{"formula": "Mo2W2Te5SSe2", "sg": "Cm", "case": "neutral F in an interstitial position, 24-atom supercell", "xc": "rVV10", "calculated maximum bandgap in the neighbourhood of the Fermi energy [eV]": 0.579, "calculated energy separation between the highest filled and lowest empty states [eV]": 0.000}
{"formula": "ZrTi3N4", "sg": "R-3m", "case": "(11-20) surface, 6.1 Å film", "xc": "r2SCAN", "remark": "doubtful: it includes the strain energy of another functional's geometry", "specific surface energy [J/m^2]": 2.84}